Mg3Cd3SeTe5 (P3m1), +3.6% biaxial strain in the (10-10) plane / r2SCAN / lattice parameter c: 23.07 Å / density: 4.514 g/cm3 / nearest-neighbor distance averaged over all atoms: 2.777 Å / shortest Cd–X distance (X in the first shell): 2.728 Å / longest Cd–X distance (X = first-shell neighbor): 2.895 Å / lattice strain perpendicular to the (10-10) planes: -3.468 %
magnesium cadmium sulfide MgCdS2 (R3m, #160), -1.5% biaxial strain in the (10-10) plane / PBEsol / lattice parameter c: 19.53 Å / density: 3.576 g/cm3 / nearest-neighbor distance averaged over all atoms: 2.452 Å / shortest Cd–X distance (X in the first shell): 2.504 Å / longest Cd–X distance (X = first-shell neighbor): 2.512 Å / lattice strain perpendicular to the (10-10) planes: 1.654 %